Compound  Space group  Theory  Bulk modulus B [GPa]
Sr2TeS  R-3m  r2SCAN+rVV10  44